DFT results

compound	system	method	remark	Al 2p3/2 relative binding energy (substrate line set to zero) [eV]
amorphous Al₂O₃ bearing 7.2 fluorine atoms per square nanometer	surface Al atom (bonded to F and 3 O; 1.6 Å below the adsorbate-free surface's top heavy atom) beside intact adsorbed aniline, coverage 0.90 per nm²	HSE06 ΔSCF on r2SCAN+rVV10 geometries	its lab check passed, but had no case like this; one small patch, and a learned potential made the glass; the surface is metastable, as it has a lower form; a bond of the surface opens	-0.06